Calculated properties

With RPBE//r2SCAN+rVV10, we obtain for the reaction InCl3(g) → InCl2* + Cl* (dissociative adsorption; InCl2 goes to the Ge rest atom and Cl to the Ge adatom) at an adatom and the nearest rest atom (bare Ge and bare Ge) on 2×2 adatom structure of clean Ge(111) (surface supercell of 1.66 nm²) (remark: not checked against measurements) an adsorption energy before reaction (negative if bound) of -1.02 eV and a reaction energy ΔE, separated reactants → product of -0.92 eV. With rev-vdW-DF2//r2SCAN+rVV10, we obtain for the ligand transfer F* + Hacac → acac* + HF, which hands acac to a top Ga atom (originally bonded to 3 N and 3 F) on GaN(0001) with 75 % F coverage relative to top-layer Ga (cell area 1.40 nm²) (remark: not checked against measurements; the polar slab has an unscreened field) an adsorption energy before reaction (negative if bound) of -2.50 eV. Calculations on the reaction Ge-O-H* + InMe3 → Ge-O-InMe2* + CH4 (next cycle's ligand exchange; following O-H* + GeCl4 → O-GeCl3* + HCl and then O-GeCl3* + H2O → O-GeCl2(OH)* + HCl and then O-GeCl2(OH)* + H2O → O-GeCl(OH)2* + HCl and then O-GeCl(OH)2* + H2O → O-Ge(OH)3* + HCl; the grafted Ge is bonded to one O of the surface) on OH-terminated α-cristobalite SiO2(101) with 4.9 OH nm⁻² as single silanols (simulation cell of area 1.63 nm²) with HSE06-D3(BJ)//r2SCAN+rVV10 with a CCSD(T) cluster correction (remark: not checked against measurements) yield a reactant adsorption energy (negative if bound) of -0.94 eV, a ΔE from infinitely separated reactants to infinitely separated products of -1.66 eV, an energy of reaction with all products still adsorbed, relative to the isolated reactants of -1.81 eV and a gaseous product desorption energy of 0.15 eV. With r2SCAN+rVV10, we obtain for the etch step CHF3(g) → CHF2 (on 1 Al and 1 O) + F (on 1 Al) (CHF3 breaking its C-F bond) on clean alpha-Al2O3 (1-102) (in-plane cell area of 1.22 nm²) (remark: not checked against measurements) a reactant adsorption energy (negative if bound) of -0.83 eV and a ΔE (separated reactants → product) of -1.90 eV. Calculations on the etch step SF4(g) → F (on 1 Ni) + SF3 (on 2 Ni and 1 O), with the surface's Ni-O parted (SF4 breaking its S-F bond) on bare NiO(100) (1.38 nm² cell) with RPBE//r2SCAN+rVV10 (remark: not checked against measurements; no Hubbard U; the adsorbed state is a chemically bound adduct; the path starts from an adduct) yield an adsorption energy before reaction (negative if bound) of 0.18 eV. Calculations on the reaction Al(CH3)3(g) → Al(CH3)2* + CH3* (dissociative adsorption; the two halves go to neighbouring atoms of two dimers in one row) at whichever two nearby dimer atoms give the lowest path (bare Si and bare Si) on (2×1) Si(001) at zero adsorbate coverage (simulation cell of area 2.36 nm²) with rev-vdW-DF2//r2SCAN+rVV10 (remark: not checked against measurements) yield a reactant adsorption energy (negative if bound) of -0.92 eV and a ΔE_rxn relative to the separated reactants, best site found of -2.37 eV. With RPBE//r2SCAN+rVV10, we obtain for the ligand transfer F* + SiBr4 → Br* + SiFBr3, which hands Br to a top Al atom (originally bonded to 5 F) on five-coordinate site of α-AlF3(01-12) (cell area 1.92 nm²) (remark: not checked against measurements) an adsorption energy before reaction (negative if bound) of 0.94 eV and an energy of the adsorbed products relative to the separated reactants, before desorption of 1.21 eV. Calculations on the etch step (*N)2SiCl2 + HCl(g) → (*N)SiCl3 + *NH (HCl breaking the Si-N back bond; once the site has reacted with 1 HCl; the site also has a dative bond to *NH2) on β-Si3N4(0001) surface with 6.0 Cl atoms and 6.0 NH groups per nm² (in-plane cell area of 1.50 nm²) with r2SCAN+rVV10 (remark: not checked against measurements) yield a reactant adsorption energy (negative if bound) of -0.10 eV. Calculations on the reaction AlMe3 → AlMe2* + Me* (dissociative adsorption) on uncovered InP(110) surface (surface supercell of 1.47 nm²) with HSE06-D3(BJ)//r2SCAN+rVV10 (remark: not checked against measurements) yield an adsorption energy before reaction (negative if bound) of -1.58 eV, a reaction energy ΔE, separated reactants → product of -1.52 eV and a ΔE_rxn from the separated reactants to the product, at the most favourable site found of -1.59 eV. With ωB97M-V//r2SCAN+rVV10, we obtain for the reaction Zn(C2H5)2(g) → ZnC2H5* + C2H5* (dissociative adsorption; ZnC2H5 goes to the N rest atom and C2H5 to the Al adatom) at an adatom and the nearest rest atom (bare Al and bare N) on AlN(000-1)-(2×2)-Al_ad, clean surface (surface supercell of 1.00 nm²) (remark: not checked against measurements) an adsorption energy before reaction (negative if bound) of -2.52 eV and a reaction energy ΔE, separated reactants → product of -3.70 eV. With r2SCAN+rVV10, we obtain for the reaction O-InMe(dmp)* + H2O → O-In(OH)(dmp)* + CH4 (co-reactant's ligand exchange; following O-H* + InMe2(dmp) → O-InMe(dmp)* + CH4; the grafted In is bonded to two OH of the surface; dmp = 3-dimethylaminopropyl) on hydroxylated rutile SnO2(110) at terminal and bridging OH coverages of 4.7 and 4.7 per nm² (surface supercell of 1.29 nm²) (remark: not checked against measurements; sensitive to the slab's thickness) an adsorption energy before reaction (negative if bound) of -0.75 eV, a reaction energy after desorption of the gaseous product, relative to the separated reactants of -1.01 eV, an E(adsorbed products) − E(separated reactants), before desorption of -1.23 eV and a product desorption energy of 0.21 eV. Calculations on the reaction ZnEt2 → ZnEt* + Et* (dissociative adsorption) on bare MgO(100) (1.41 nm² cell) with ωB97M-V//r2SCAN+rVV10 (remark: not checked against measurements) yield an adsorption energy before reaction (negative if bound) of -0.90 eV.